DFT results

Y2Ni2BiSb (R3m) was studied in PET-OMat-S (machine-learned potential), where its formation energy equals -0.78 eV/atom.
Mg2InPO2 (I4/mmm) was studied in DFT-PBEsol, where its formation energy equals -1.60 eV/atom.
Ge4SSeTe2 (Pm) was studied in DFT (LDA) (remark: doubtful: it includes the strain energy of another functional's geometry), where its formation energy equals -0.12 eV/atom.
MnZnPI (P3m1) was studied in PET-OMat-S (machine-learned potential) (remark: not the ground state), where its formation energy equals -0.09 eV/atom.
Within rev-vdW-DF2, BSb (P63/mmc) is found to have a formation energy of 0.86 eV/atom.
TiMo2NiGe8 (Pm) was studied in DFT-PBE, where its formation energy equals -0.14 eV/atom.
Au3Se2 (P-421m) was studied in DFT-PBE (remark: doubtful: it includes the strain energy of another functional's geometry), where its formation energy equals 0.14 eV/atom.
Within DFT-PBE, IrCuAl2 (Cmmm) (remark: doubtful: it includes the strain energy of another functional's geometry) is found to have a formation energy of -0.41 eV/atom.
PbCaZrTiO6 (F-43m) was studied in MACE-MPA-0 (machine-learned potential), where its formation energy equals -2.86 eV/atom.
Within DFT-r2SCAN, BeCdZn6S8 (P-42m) (remark: doubtful: it includes the strain energy of another functional's geometry) is found to have a formation energy of -0.97 eV/atom.
Within DFT-r2SCAN, MgPbS2 (P4/mmm) (remark: doubtful: it includes the strain energy of another functional's geometry) is found to have a formation energy of -1.00 eV/atom.
Within BLYP, Ta2Ga3 (P4/m) is found to have a formation energy of 0.03 eV/atom.
CrNbO4 (Cmcm) was studied in SCAN (remark: not the ground state; doubtful: it includes the strain energy of another functional's geometry), where its formation energy equals -2.71 eV/atom.
ordered NiGe0.5Si0.5 (Pmc21) was studied in MACE-MPA-0 (machine-learned potential), where its formation energy equals -0.39 eV/atom.
In5BN6 (P3m1) was studied in SevenNet-0 (machine-learned potential), where its formation energy equals 0.15 eV/atom.
MgCuP (Pnma) was studied in MACE-MPA-0 (machine-learned potential), where its formation energy equals -0.43 eV/atom.
Mg10Al3Tl (Cm) was studied in DFT-PBE, where its formation energy equals 0.00 eV/atom.
Within DFT-PBE, InGa2AsSb2 (I-4m2) is found to have a formation energy of -0.17 eV/atom.
ScGa3O6 (Cm) was studied in DFT-PBEsol, where its formation energy equals -2.25 eV/atom.
Within PBE+U, KYMnO4 (Pbcm) is found to have a formation energy of -2.62 eV/atom.
Within MACE-MPA-0 (machine-learned potential), Mo2N (P-31m) is found to have a formation energy of -0.29 eV/atom. Measurements on Mo2N (phase not stated) find a formation enthalpy of -19.5 kcal/mol (298.15 K, combustion calorimetry).
ordered Ge0.75Sn0.25O2 (C2/m) was studied in DFT-r2SCAN, where its formation energy equals -1.84 eV/atom.
Within DFT-r2SCAN, W5Co3Pt2 (P4/mmm) (remark: doubtful: it includes the strain energy of another functional's geometry) is found to have a formation energy of 0.04 eV/atom.
Within DFT-PBEsol, In2NP (P3m1) is found to have a formation energy of 0.06 eV/atom.